HSE12s gives the (11-20) face of SrMgZn2Ge2 [P-3m1] (slab thickness = 8.6 Å) (remark: doubtful: it includes the strain energy of another functional's geometry) a specific surface energy of 0.62 J m⁻².
BEEF-vdW gives the (010) surface of Ba3MoO6 [C2/m] (12.1 Å film) (remark: doubtful: the cells may differ in a second way, such as a distortion that only some of them made, so their differences needn't come from the stated change) a CBM depth below vacuum of 2.68 eV.